compound	symmetry	system	theory	remark	result	experimental value
MnS	Cmc21	under +4.5% shear between [100] and [010]	PBEsol	-	maximum local spin moment 3.876 μ_B; strain energy per atom 1.492 meV atom⁻¹; τ_shear 0.552 GPa	unstrained MnS (α, Fm-3m): ordered moment 5 μB (for Mn, low temperature, neutron diffraction)
Cs2NaCoF6	R-3m	biaxial ε∥ = +0.5%, (0001) plane	PBE0	-	maximum local spin moment 3.309 μ_B	-
VCr7Co4As12	Pm	-	PBE	-	maximum local spin moment 2.430 μ_B	-
Cs2RbMnF7	P4/mbm	-	PBE+U	-	maximum local spin moment 2.970 μ_B	-
Ca3CuVO6	C2/c	-	r2SCAN	-	maximum local spin moment 0.950 μ_B	-
LaFe3B4O12	R32	biaxial ε∥ = +1.5%, (0001) plane	PBEsol	not the ground state	maximum local spin moment 4.056 μ_B; strain energy per atom 4.719 meV atom⁻¹; average in-plane stress (tensile positive) 5.133 GPa	-
In2CoF4	I4/mmm	-	r2SCAN+rVV10	-	maximum local spin moment 2.601 μ_B	-
Pb2TiTaO6	P4/mmm	+0.5% [100] uniaxial strain	LDA	doubtful	maximum local spin moment 0.000 μ_B	-